r2SCAN meta-GGA predicts that ZnMg3CsPAs2 [Pmm2, orthorhombic] (-1.5% biaxial strain parallel to (010), zero out-of-plane strain) has a computed VBM–CBM gap of 1.32 eV.